| formula | symmetry | case | theory | energy relative to the unstrained cell [meV/atom] | mean in-plane stress, positive in tension [GPa] |
|---|---|---|---|---|---|
| ordered WS0.75Se1.25 | P3m1 | +2.4% biaxial strain in the (0001) plane | PET-OMAD-S+D3(BJ) (machine-learned potential) | 17.54 | 6.258 |
| ditantalum silicide | I4/mcm | -3% biaxial strain in the (001) plane | PET-OMAD-S (machine-learned potential) | 28.27 | -10.38 |